Simulation summary

HSE06 ΔSCF on r2SCAN geometries predicts that a pair made of Si-site C and Si-site Sn in quartz (SiO₂) (P3₂21) (charge 0, atom: Sn with 4 O at 1.92 to 1.95 Å, part of the defect) (remark: such values missed their lab check, which had only other elements) has a Sn 3d core-level shift with respect to Sn_Si in the 0 charge state of 0.17 eV.
PBEsol ΔSCF on r2SCAN geometries predicts that a pair made of Hf-site Sn and an O monovacancy in m-HfO₂ (charge +2, on the O site with 3 Hf at 2.04 to 2.14 Å, atom: Sn with 6 O at 2.02 to 2.15 Å, part of the defect) (remark: such values missed their lab check, which had only other elements) has a Sn 3d core-level shift with respect to Sn_Hf in the 0 charge state of 0.61 eV.
r2SCAN ΔSCF gives a pair made of Ga-site Sn and a N self-interstitial in alpha-GaN (charge 0, atom: Sn with 5 N at 2.05 to 2.08 Å, part of the defect) (remark: such values missed their lab check, which had only other elements) a Sn 3d core-level shift with respect to Sn_Ga in the +1 charge state of -0.89 eV, an initial-state contribution to the Sn 3d core-level shift relative to substitutional Sn on the Ga site in charge state +1 of -0.94 eV and a final-state contribution to the Sn 3d core-level shift relative to Sn on the Ga site in charge state +1 of 0.05 eV.
r2SCAN ΔSCF gives Sn-site Y in rutile SnO₂ (P4₂/mnm) (charge -1, atom: Sn with 6 O at 2.02 to 2.08 Å, 3.2 Å from the defect) (remark: such values missed their lab check, which had only other elements) a ΔE_B(Sn 3d) relative to the perfect crystal of -0.55 eV, an initial-state term of ΔE_B(Sn 3d) (defective minus perfect crystal) of -0.56 eV and a core-hole screening component of the tin 3d XPS chemical shift vs. the defect-free crystal of 0.01 eV.